Simulation summary

Q: What does HSE06 give for a tin-on-aluminum substitution (next to 6 Al, 2 Cu and 4 Mo) in Al10CuNiMo4 (Pmmm) (site fraction 1/20)?
A: The substitution energy is 0.76 eV.

Q: What does r2SCAN give for VTiGe (P4/nmm)?
A: The formation enthalpy is -0.64 eV per atom.

Task: estimate the PBEsol result for the (010) surface of W4Mo2C3 (Cm) (9.0 Å film).
Answer: work function φ 4.68 eV

Q: What does r2SCAN+rVV10 give for an indium-on-tin substitution (site 2 of 4) in ordered PbSn2Se2.5Te0.5 (P3m1) (site fraction 1/12) (remark: doubtful)?
A: The substitution energy is 0.03 eV.